Calculated properties

r2SCAN meta-GGA run on Ba₂NiBiO₆ (I4/mmm) finished: theoretical band gap = 0.00 eV
HISS+SOC run on Y₃Sb₂Se(112̄0) slab (P3̄m1), 6.4-Å-thick slab finished: theoretical band gap = 0.00 eV
HISS run on CsHg₂GaSe₄, (001)-oriented film, slab thickness of about 9 Å, indexed in the ordered cell, Hg atoms nearest the surface replaced with Cu finished: theoretical band gap = 0.72 eV
optB88-vdW run on Sr4ZnIn, (110) film, about 8 Å thick finished: theoretical band gap = 0.00 eV
TM run on YGaN₂(112̄0) slab (P3m1), 3.5-Å-thick slab finished: theoretical band gap = 1.62 eV
r²SCAN+SOC run on RaWF₆ (R3̄m) (remark: doubtful: it relaxed to a cell whose proportions differ from the given one's by over 8%) finished: theoretical band gap = 0.00 eV
DFT-LDA run on ZrCd₃(111) slab (Pm3̄m), 12.5-Å-thick slab finished: theoretical band gap = 0.00 eV
HSE06 hybrid DFT run on PdAu₄Ag₃(100) slab (I4/mmm), 6.1-Å-thick slab finished: theoretical band gap = 0.00 eV
DFT-LDA run on Ta₄MnSi(101) slab (P4/mcc), 7.8-Å-thick slab finished: theoretical band gap = 0.00 eV
GW (G₀W₀@r²SCAN) run on GaAlSe3 (R3c), (11-20) surface, 6.4 Å film (remark: doubtful: the cells may differ in a second way, such as a distortion that only some of them made, so their differences needn't come from the stated change) finished: theoretical band gap = 2.36 eV
r2SCAN meta-GGA run on HgZn₄S₃Se₂(100) slab (Imm2), 7.9-Å-thick slab finished: theoretical band gap = 1.81 eV
HSE06 hybrid DFT run on Ru₂NiAl₃(101) slab (P4/mmm), 8.4-Å-thick slab finished: theoretical band gap = 0.00 eV
r2SCAN meta-GGA run on Ni3Sn4 (R-3m) finished: theoretical band gap = 0.00 eV [measured: Ni3Sn4 (C2/m): band gap = 0 eV (metallic, no gap)]
HSE06 hybrid DFT run on KCrOsO₆ (P312) (remark: not the ground state) finished: theoretical band gap = 0.77 eV
HSE06 hybrid DFT run on delta-tungsten mononitride (P6̄m2) finished: theoretical band gap = 0.00 eV
GGA-PBEsol run on LuCu2Si2 (I4/mmm) finished: theoretical band gap = 0.00 eV [measured: band gap = 0 eV (a metal, no gap)]
PBEsol+SOC run on MnNiSn (F-43m) finished: theoretical band gap = 0.00 eV
DFT-LDA run on NbRuP (Pnma) finished: theoretical band gap = 0.00 eV
HISS run on MoInO₄(010) slab (Cmmm), 13.6-Å-thick slab (remark: doubtful: the run may have ended in a false, metastable or unconverged electronic or spin state) finished: theoretical band gap = 0.00 eV
EV93 run on PdZnIn4 (P4/mmm), (101) surface, 14.8 Å film finished: theoretical band gap = 0.00 eV
GGA-PBEsol run on MgZr₃Co₂(101) slab (P4/mmm), 5.9-Å-thick slab finished: theoretical band gap = 0.00 eV
r2SCAN meta-GGA run on ScFeC₂(100) slab (P4/nmm), 9.9-Å-thick slab finished: theoretical band gap = 0.00 eV
evGW@r²SCAN run on Sc4TlIn3Se8 (R-3m) finished: theoretical band gap = 0.71 eV
HISS run on SrAu₃Si₂(100) slab (C2/m), 7.3-Å-thick slab finished: theoretical band gap = 0.00 eV
WC run on Ba₂CaCu₂ZnO₆ (P4/mmm) finished: theoretical band gap = 0.00 eV
HSE12s run on HfZrCoNi(110) slab (Amm2), 7.6-Å-thick slab finished: theoretical band gap = 0.00 eV
MN12-SX run on KAlSeS (C2) finished: theoretical band gap = 3.58 eV
HSE06 hybrid DFT run on Mg₃SiS (Imma) (remark: doubtful: the gap is so narrow that the bands may be crossed or inverted) finished: theoretical band gap = 0.08 eV
optB88-vdW run on ScZnIn₂, (001)-oriented film, approximately 7 Å in thickness, {0001}-oriented with respect to the parent hexagonal axes finished: theoretical band gap = 0.00 eV
HSE06 hybrid DFT run on Zr₂Ge, (100)-oriented film, around 8 angstroms thick, outermost germanium swapped out for antimony finished: theoretical band gap = 0.00 eV
HSE06 hybrid DFT run on Cd2Hg2ZnS5 (I-4m2) finished: theoretical band gap = 1.47 eV
GW (G₀W₀@HSE06) run on BaSrIn4P4 (P2/m) finished: theoretical band gap = 0.82 eV